Q: What does r²SCAN+rVV10 give for the (10-13) surface of WMoSe4 (space group P-6m2) (remark: may be polar)?
A: The E_surf is 1.20 J/m^2.

Q: What does r²SCANh give for Zn3TeS2 (space group Cc, No. 9)?
A: The total (electronic + ionic) dielectric constant is 9.2.

Task: estimate the HSE06+D3 result for Ga2As2H2ICl (space group P3m1).
Answer: formation enthalpy -0.40 eV per atom

Task: estimate the r2SCAN result for ScNb3O6 (space group P6322).
Answer: atomic volume 11.9 A^3/atom

Q: What does r²SCAN+rVV10 give for Sn4O3S (space group R3, No. 146)?
A: The bulk modulus K is 40 GPa.

Task: estimate the rev-vdW-DF2 result for Ag3Br (space group Pmma, No. 51).
Answer: atomic volume 21.6 A^3/atom

Task: estimate the a search for other structures (r²SCAN, from learned potentials' guesses) result for Tl2LaAgTe3 (space group Cmcm, No. 63).
Answer: relative energy of the lowest competing CSP structure (this crystal = 0) -78 meV/atom

Q: What does r2SCAN give for Mg10N (space group P-3m1, No. 164)?
A: The atomic volume is 20.6 A^3/atom.